Calculated properties

orthorhombic CsRbAgSb (space group Ama2), (001)-plane biaxial strain: +3% by GGA-PBEsol (remark: doubtful) -> static relative permittivity 13
monoclinic Hf3ZrO8 (space group Pm) by r2SCAN meta-GGA -> static relative permittivity 27